Calculated properties

HfMoN2 in P3m1
functional: MACE-MPA-0 (machine-learned potential)
incompressibility: 273 GPa

Mg2Hf3O8 in P63mc
functional: SevenNet-l3i5 (machine-learned potential)
incompressibility: 126 GPa

Mn3Ni3Sn2 in Amm2
functional: SevenNet-l3i5 (machine-learned potential)
incompressibility: 135 GPa

HfNbC2 in P4/mmm
functional: PET-MAD-S 1.6 (machine-learned potential)
incompressibility: 252 GPa

NbMoS4 in R3m
functional: GFN1-xTB (tight binding)
incompressibility: 53 GPa

CrMnP in P4/nmm
functional: PET-OMat-S (machine-learned potential)
incompressibility: 141 GPa

In3PAs2 in I-4m2
functional: PET-OMAD-S (machine-learned potential)
incompressibility: 56 GPa

BiGaS3 in P21/m
functional: PET-OMat-S (machine-learned potential)
incompressibility: 18 GPa

CoVN2 in R-3m
functional: MACE-MPA-0 (machine-learned potential)
incompressibility: 195 GPa

B3 MgO
functional: LDA
incompressibility: 132 GPa
measured: MgO (cubic, Fm-3m): bulk modulus 160 GPa

Sn3S5Se in P3m1
functional: PET-MAD-S 1.6+D3(BJ) (machine-learned potential)
incompressibility: 40 GPa

MgAs2O6 in P42/mnm
functional: MACE-MPA-0 (machine-learned potential)
incompressibility: 175 GPa